With HISS, we obtain for interstitial Li next to a substitutional Sr impurity at the Hf site in monoclinic HfO₂ in P2₁/c, monoclinic (total magnetization (μB): 1 for q = +2, 0 for q = +1) (remark: the carrier changes its orbital on the way; the host also self-traps holes; from an extrapolated curve; such barriers missed their lab check, and real ones can be far lower) a classical capture barrier from the configuration-coordinate curves (hole capture at charge +1) of 0.06 eV.